Calculated properties

crystal & symmetry & theory & bulk modulus B [GPa] \\
\hline
CrRuIrGa & #160 & PET-OMat-S (machine-learned potential) & 233 \\